First-principles data

| crystal | space group | functional | result |
|---|---|---|---|
| RuTlF6 | R-3m | SevenNet-0 (machine-learned potential) | shear modulus (Hill average) 6.52 GPa; Young's modulus (Hill average) 17.49 GPa; elastic constant C11 34.38 GPa; elastic constant C12 18.19 GPa; elastic constant C13 10.50 GPa; elastic constant C33 24.21 GPa |
| Co4Pt6Ni2CuAu3 | P1 | EAM (force field) | shear modulus (Hill average) 46.18 GPa; Young's modulus (Hill average) 128.8 GPa; highest zone-centre vibration of the computed cell 269.5 cm⁻¹; energy of mixing from Co2Pt3NiCu2 and Co2Pt3NiAu2 in the C2/m structure -1.773 meV/atom; Poisson's ratio (Hill average) 0.394; longitudinal speed of sound in a polycrystal 3.966 km/s |
| orthorhombic Ga3AlP2As2 | Fmm2, #42 | SevenNet-0 (machine-learned potential) | shear modulus (Hill average) 31.51 GPa; Young's modulus (Hill average) 82.38 GPa; Poisson's ratio (Hill average) 0.307; Vickers hardness (empirical estimate) 4.758 GPa; longitudinal speed of sound in a polycrystal 5.192 km/s; transverse speed of sound in a polycrystal 2.740 km/s |
| RhAsTe | P213 | PBEsol | shear modulus (Hill average) 80.96 GPa; Young's modulus (Hill average) 203.0 GPa; elastic constant C11 280.9 GPa; elastic constant C12 65.66 GPa; elastic constant C44 66.83 GPa; Poisson's ratio (Hill average) 0.254 |
| tetragonal Fe14CoNi | I4/mmm, #139 | SevenNet-0 (machine-learned potential) | shear modulus (Hill average) 48.26 GPa; Young's modulus (Hill average) 129.9 GPa; highest zone-centre vibration of the computed cell 293.1 cm⁻¹; energy of mixing from Fe7Co and Fe7Ni in the P4/mmm structure 2.601 meV/atom; Poisson's ratio (Hill average) 0.346 |
| CaLa2AgAu5 | Amm2 | PET-OMat-S (machine-learned potential) | shear modulus (Hill average) 11.89 GPa; Young's modulus (Hill average) 33.46 GPa; highest zone-centre vibration of the computed cell 158.6 cm⁻¹; energy of mixing from CaLa2Ag6 and CaLa2Au6 in the P6/mmm structure -11.86 meV/atom; Poisson's ratio (Hill average) 0.408; longitudinal speed of sound in a polycrystal 2.670 km/s |
| monoclinic In2GaAs2Sb | Pm, #6 | PET-OMat-S (machine-learned potential) | shear modulus (Hill average) 25.69 GPa; Young's modulus (Hill average) 65.07 GPa; Poisson's ratio (Hill average) 0.266; Vickers hardness (empirical estimate) 3.880 GPa |
| cubic TiVRhGa | F-43m, #216 | MACE-MPA-0 (machine-learned potential) | shear modulus (Hill average) 91.53 GPa; Young's modulus (Hill average) 235.5 GPa; elastic constant C11 275.8 GPa; elastic constant C12 137.7 GPa; elastic constant C44 110.6 GPa; Poisson's ratio (Hill average) 0.286 |
| monoclinic K5H3F2 | C2/m, #12 | PBEsol | shear modulus (Hill average) 13.96 GPa; Young's modulus (Hill average) 34.34 GPa; Poisson's ratio (Hill average) 0.230; longitudinal speed of sound in a polycrystal 4.515 km/s; transverse speed of sound in a polycrystal 2.674 km/s |
| trigonal Ti2NbRu6Al3 | P-3m1, #164 | PET-MAD-S 1.6 (machine-learned potential) | shear modulus (Hill average) 108.8 GPa; Young's modulus (Hill average) 276.4 GPa; elastic constant C11 342.4 GPa; elastic constant C12 126.0 GPa; elastic constant C13 135.4 GPa; elastic constant C33 330.6 GPa |
| monoclinic MgZn2HgSSe3 | Pm, #6 | MACE-MPA-0 (machine-learned potential) | shear modulus (Hill average) 18.71 GPa; Young's modulus (Hill average) 49.95 GPa; highest zone-centre vibration of the computed cell 291.2 cm⁻¹; energy of mixing from Mg3HgSSe3 and Zn3HgSSe3 in the Pm structure 2.002 meV/atom; Poisson's ratio (Hill average) 0.335; longitudinal speed of sound in a polycrystal 3.836 km/s |
| Hf3Zr2C2N3 | I4mm | SevenNet-0 (machine-learned potential) | shear modulus (Hill average) 119.2 GPa; Young's modulus (Hill average) 307.2 GPa; elastic constant C11 393.4 GPa; elastic constant C12 200.0 GPa; elastic constant C13 131.1 GPa; elastic constant C33 474.6 GPa |